Simulation summary

[r2SCAN meta-GGA] LiAl₃GeSb₂ [P3m1, No. 156]: cell volume per atom = 24.4 Å^3/atom
[r2SCAN meta-GGA] TiAlB₄ [P6/mmm, No. 191]: cell volume per atom = 8.5 Å^3/atom
[r2SCAN meta-GGA] Zn₂TiGeN₄(103) [I-4, No. 82] (remark: may be polar): specific surface energy = 2.26 J/m²
[r²SCAN+rVV10] Sb2SiO5 [Cmc21], (110) surface: specific surface energy = 0.66 J/m²
[the bands' velocities (r²SCAN, with PBEsol's spin-orbit correction)] Y₃BiTe₂ [Immm, No. 71], spin-orbit: if heavy: ω_p (r2SCAN + SOC correction, if any) = 4.59 eV
[r²SCAN+rVV10] Cs₈AuTl₆In₅ [C2/c, No. 15]: magnetic moment = 0.00 μB/atom
[r2SCAN meta-GGA] Ta₂CN [P-6m2, No. 187]: magnetic moment = 0.00 μB/atom
[r2SCAN meta-GGA] FeNi2Zn [P4/mmm]: heat of formation = -0.15 eV/atom
[r2SCAN meta-GGA] Cu9Al3Ge [P63/m]: cell volume per atom = 12.4 Å^3/atom
[r²SCAN+U] BiCuO2 [P21/m]: cell volume per atom = 16.2 Å^3/atom
[r2SCAN meta-GGA] MgWSiN₄ [R-3, No. 148]: magnetic moment = 0.00 μB/atom
[r²SCAN+rVV10] ordered Cs₂.₅Rb₀.₅InBiAs(31-2) [C2/m, No. 12]: specific surface energy = 0.27 J/m²